DFT results

compound; case; method; remark; result
gas-phase reaction In(Me-amd) + H2O → In(OH) + HMe-amd; Me-amd: N,N'-dimethylacetamidinato; transition-state theory on PBE0-D3(BJ); "not checked against measurements; the saddle lies below the separated products; the reactants first form a complex; the barrier from the reactants' complex may be much higher"; "lg(k′/s⁻¹) at 200 °C and 100 Pa coreactant partial pressure, pseudo-first-order 4.7; lg(k′/s⁻¹) at 300 °C and 100 Pa coreactant partial pressure, pseudo-first-order 4.3; lg(k′/s⁻¹) at 400 °C and 100 Pa coreactant partial pressure, pseudo-first-order 3.9"
gas-phase reaction Ru(acac)3 + NH3 → Ru(NH2)(acac)2 + Hacac; acac: acetylacetonato; transition-state theory on r2SCAN-D4//PBE0-D3(BJ); "not checked against measurements; the saddle lies below the separated products; a lower saddle may have been missed; the barrier from the reactants' complex may be much higher"; "lg(k′/s⁻¹) at 200 °C and 100 Pa coreactant partial pressure, pseudo-first-order -9.7; lg(k′/s⁻¹) at 300 °C and 100 Pa coreactant partial pressure, pseudo-first-order -7.5; lg(k′/s⁻¹) at 400 °C and 100 Pa coreactant partial pressure, pseudo-first-order -6.0"
the gas-phase reaction PBr3 + NH3 → PBr2(NH2) + HBr; -; transition-state theory on r2SCAN-D4//PBE0-D3(BJ); "not checked against measurements; the barrier from the reactants' complex may be much higher"; "lg(k′/s⁻¹) at 200 °C and 100 Pa coreactant partial pressure, pseudo-first-order 0.4; lg(k′/s⁻¹) at 300 °C and 100 Pa coreactant partial pressure, pseudo-first-order 0.8; lg(k′/s⁻¹) at 400 °C and 100 Pa coreactant partial pressure, pseudo-first-order 1.1"
gas-phase reaction LaCp3 + HF → LaCp2F + CpH; -; transition-state theory on r2SCAN-D4//PBE0-D3(BJ); "not checked against measurements; the saddle lies below the separated products; the reactants first form a complex; the barrier from the reactants' complex may be much higher; at the collision or kT/h limit"; lg(k′/s⁻¹) at 200 °C and 100 Pa coreactant partial pressure, pseudo-first-order 6.9
the gas-phase reaction TaCl5 + H2S → TaCl4(SH) + HCl; -; transition-state theory on CCSD(T)//PBE0-D3(BJ); "not checked against measurements; the barrier from the reactants' complex may be much higher"; "lg(k′/s⁻¹) at 200 °C and 100 Pa coreactant partial pressure, pseudo-first-order -0.8; lg(k′/s⁻¹) at 300 °C and 100 Pa coreactant partial pressure, pseudo-first-order -0.2; lg(k′/s⁻¹) at 400 °C and 100 Pa coreactant partial pressure, pseudo-first-order 0.3"
gas-phase reaction InH3 + HF → InH2F + H2; -; transition-state theory on ωB97M(2)//PBE0-D3(BJ); "not checked against measurements; the barrier from the reactants' complex may be much higher"; "lg(k′/s⁻¹) at 200 °C and 100 Pa coreactant partial pressure, pseudo-first-order 2.2; lg(k′/s⁻¹) at 300 °C and 100 Pa coreactant partial pressure, pseudo-first-order 2.5; lg(k′/s⁻¹) at 400 °C and 100 Pa coreactant partial pressure, pseudo-first-order 2.7"
gas-phase reaction Co(MeCp)2 + H2 → Co(MeCp)H + MeCpH; -; transition-state theory on CCSD(T)//PBE0-D3(BJ); "not checked against measurements; the saddle lies below the separated products; a ground state's spin is unsure; a large T1 diagnostic; the products need a change of spin; oxidative addition wasn't searched"; "lg(k′/s⁻¹) at 200 °C and 100 Pa coreactant partial pressure, pseudo-first-order -13.7; lg(k′/s⁻¹) at 300 °C and 100 Pa coreactant partial pressure, pseudo-first-order -10.6; lg(k′/s⁻¹) at 400 °C and 100 Pa coreactant partial pressure, pseudo-first-order -8.4"
gas-phase reaction MoBr4 + H2 → MoHBr3 + HBr; -; transition-state theory on ωB97M-V; "not checked against measurements; oxidative addition wasn't searched"; "lg(k′/s⁻¹) at 200 °C and 100 Pa coreactant partial pressure, pseudo-first-order -8.6; lg(k′/s⁻¹) at 300 °C and 100 Pa coreactant partial pressure, pseudo-first-order -6.2; lg(k′/s⁻¹) at 400 °C and 100 Pa coreactant partial pressure, pseudo-first-order -4.5"
gas-phase reaction Si(OiPr)4 + NH3 → Si(NH2)(OiPr)3 + iPrOH; -; transition-state theory on ωB97M-V//PBE0-D3(BJ); "not checked against measurements; the barrier from the reactants' complex may be much higher"; "lg(k′/s⁻¹) at 200 °C and 100 Pa coreactant partial pressure, pseudo-first-order -12.0; lg(k′/s⁻¹) at 300 °C and 100 Pa coreactant partial pressure, pseudo-first-order -9.6; lg(k′/s⁻¹) at 400 °C and 100 Pa coreactant partial pressure, pseudo-first-order -7.8"
gas-phase reaction W(NtBu)2(NMe2)2 + H2 → W(NtBu)2H(NMe2) + HNMe2; -; transition-state theory on ωB97M-V//PBE0-D3(BJ); not checked against measurements; "lg(k′/s⁻¹) at 200 °C and 100 Pa coreactant partial pressure, pseudo-first-order -11.5; lg(k′/s⁻¹) at 300 °C and 100 Pa coreactant partial pressure, pseudo-first-order -8.8; lg(k′/s⁻¹) at 400 °C and 100 Pa coreactant partial pressure, pseudo-first-order -6.9"
gas-phase reaction Ru(MeCp)(dmpd) + NH3 → Ru(dmpd)(NH2) + MeCpH; dmpd: 2,4-dimethylpentadienyl; transition-state theory on PBE0-D3(BJ); "not checked against measurements; the saddle lies below the separated products; the barrier from the reactants' complex may be much higher"; "lg(k′/s⁻¹) at 200 °C and 100 Pa coreactant partial pressure, pseudo-first-order -18.5; lg(k′/s⁻¹) at 300 °C and 100 Pa coreactant partial pressure, pseudo-first-order -15.0; lg(k′/s⁻¹) at 400 °C and 100 Pa coreactant partial pressure, pseudo-first-order -12.4"
gas-phase reaction Ni(dmap)2 + NH3 → Ni(NH2)(dmap) + Hdmap; dmap: 1-dimethylamino-2-propoxo; transition-state theory on r2SCAN-D4//ωB97M-V; "not checked against measurements; the saddle lies below the separated products; a ground state's spin is unsure; the products need a change of spin; the barrier from the reactants' complex may be much higher"; "lg(k′/s⁻¹) at 200 °C and 100 Pa coreactant partial pressure, pseudo-first-order -5.4; lg(k′/s⁻¹) at 300 °C and 100 Pa coreactant partial pressure, pseudo-first-order -4.0; lg(k′/s⁻¹) at 400 °C and 100 Pa coreactant partial pressure, pseudo-first-order -3.0"